At the r2SCAN+SOC level, the tetragonal Mg₂SeTe(110) surface (P4/mmm, #123) (8.6 Å film) (remark: doubtful: it includes the strain energy of another functional's geometry) shows a surface formation energy of 0.27 J/m^2.
According to DFT-PBEsol, the point defect Cuᵢ (q = 0) in tetragonal Sr₄PbO₅ (I4, #79) (30-atom cell, from the pure elements) has a defect formation energy of 4.00 eV.